Computed values

formula	space group	system	method	remark	result	experiment
ZrS2I2	-	bromine dopant on an iodine site in a sheet, site fraction 1/12	r2SCAN+D3(BJ)	doubtful: it includes the strain energy of another functional's geometry	energy of substitution -0.55 eV	-
BaAu3Bi3	P63/m	-	HSE06	doubtful: it includes the strain energy of another functional's geometry	ΔH_f -0.38 eV/atom	-
Rb3ScF6 (rubidium hexafluoroscandate)	No. 225	-	PBEsol	-	ΔH_f -3.28 eV/atom	-
SrLaIr2Ga2	No. 164	ruthenium dopant on an iridium site, site fraction 1/8	r²SCAN	-	energy of substitution 1.11 eV	-
MnCN2 (manganese carbodiimide)	No. 166	germanium dopant on a nitrogen site, site fraction 1/16	r²SCAN	-	net spin magnetic moment per cell 1 μB; maximum atom-resolved spin moment 4.375 μB	-
CuAl2-type AgIn2	-	gold dopant on a silver site, site fraction 1/8	PBEsol	-	energy of substitution -0.41 eV	-
PtCu2Al	No. 216	(110) surface, 6.3 Å thick film	HSE06	-	calculated band gap E_g 0.00 eV	-
CuGe	P63/mmc	-	BEEF-vdW	-	average DOS within approximately ±0.4 eV of the Fermi level 0.328 states/eV per atom	-
CaLaAgSi3	No. 69	gallium dopant on a silicon site (site 1 of 2), site fraction 1/12	PBEsol	-	average DOS within approximately ±0.4 eV of the Fermi level 0.358 states/eV per atom	-
TaSn	No. 198	(001) surface, 8.1 Å thick film	r²SCAN	-	average DOS within approximately ±0.2 eV of the Fermi level 0.495 states/eV per atom	-
MgCd2ZnS4	R3m	-	r²SCAN	-	ΔH_f -1.05 eV/atom	-
Ag2GeTe3	Cmc21	-	r²SCAN	doubtful: the gap is so narrow that the bands may be inverted	electron band mass 0.06 m_0	-
MgWPt2	No. 123	neutral platinum-on-magnesium antisite, 32-atom cell, chemical potentials of the pure elements	PET-MAD-S 1.6 (machine-learned potential)	-	E_f 0.35 eV	-
LaCoAs2	C2/m	-	HSE06	doubtful: the cell isn't fully relaxed	average DOS within approximately ±0.4 eV of the Fermi level 0.203 states/eV per atom; spin polarization near the Fermi level -30.99 %; maximum atom-resolved spin moment 2.202 μB	-
Y4ScS4	No. 87	(100) surface, 8.4 Å thick film	HISS	doubtful: it includes the strain energy of another functional's geometry	surface energy per unit area 0.91 J m-2	-
Al4Te3S	Pm-3m	-	PET-OMat-S (machine-learned potential)	-	ΔH_f -0.21 eV/atom	-
WMo3S2Se6	Pm	neutral Se-on-S antisite (next to 2 Mo and 1 W), 24-atom cell, from the pure elements	r2SCAN+rVV10	-	E_f 0.49 eV	-
Ti8Al2CN3O2	No. 8	-	HSE06	doubtful: it includes the strain energy of another functional's geometry	ΔE_mix vs. P-6m2 Ti4AlC2O and P-6m2 Ti4AlN2O -14.98 meV atom⁻¹	-
Na2SnBr4	Cmmm	Pb substituting for Sn, 1 in 4	HSE06	-	energy of substitution -0.61 eV	-
ordered Cd0.8Zn0.2S	-	thin (010)-oriented layer, roughly 10 Å in thickness, a {110} face of the cubic parent, outermost sulfur substituted with selenium	TASK	-	calculated band gap E_g 2.71 eV	-
Sc3Pt3CuGe2	No. 189	(10-10) surface, 5.7 Å thick film	PBEsol	-	average DOS within approximately ±0.2 eV of the Fermi level 0.758 states/eV per atom	-
MnFe5GeGa	No. 38	-	HSE06	doubtful	ΔH_f -0.09 eV/atom	-
HgSe (mercury selenide)	No. 31	(100) surface, 9.8 Å thick film	HSE06	-	electron affinity χ 4.82 eV	-
In5SnSe6	No. 2	near pair	r²SCAN	doubtful	pair association energy (negative favors association) -0.168 eV	-
ordered In0.875Ga0.125Te	No. 5	-	SOGGA	-	calculated ε(lowest unoccupied) − ε(highest occupied) 0.096 eV	-
InBi	P4/nmm	Si substituting for Bi, 6.25% Si	PBEsol	-	lattice constant a 4.841 angstrom; c-axis lattice parameter 4.918 angstrom; average distance from the impurity site to the 4 nearest atoms 2.857 angstrom; volume change per atom -1.308 %	-
CoPtNi2	No. 139	(100) surface, 3.6 Å thick film	PBEsol	-	calculated band gap E_g 0.00 eV	-
ordered CdS0.5Se0.5	No. 122	-	HSE06	-	cell volume per atom 27.2 Å³ per atom	-
Ir (iridium)	No. 166	(11-20) surface, 10.8 Å thick film	r²SCAN	-	calculated band gap E_g 0.00 eV	bulk Ir (phase not stated): band gap = 0 eV (metallic, no gap)
Ta4Ru3Al	P4/mmm	-	PBEsol	-	softest optical mode frequency at q = 0 (negative if unstable) 51.16 cm⁻¹	-
Co3Te4	No. 166	neutral tellurium vacancy (site 2 of 2), calculated in a cell of 28 atoms	r2SCAN+rVV10	-	average DOS within approximately ±0.4 eV of the Fermi level 0.631 states/eV per atom; spin polarization near the Fermi level -21.33 %; net spin magnetic moment per cell 12.35 μB; maximum atom-resolved spin moment 1.893 μB	-
HgZn5S6	No. 156	neutral zinc vacancy (site 3 of 5), calculated in a cell of 36 atoms	r²SCAN	-	mean radial shift ⟨Δr⟩ of the defect's first neighbours (negative if inward) -0.004 angstrom; max. displacement of host atoms 0.098 angstrom	-